Calculations on the (112̄0) surface plane of WHfC [P3m1] (4.7 Å film) with SevenNet-l3i5 (machine-learned potential) yield a surface energy σ of 3.01 J/m^2.
With MACE-MPA-0 (machine-learned potential), we obtain for TaScO₄ [I4₁md] an E_form of -3.34 eV per atom.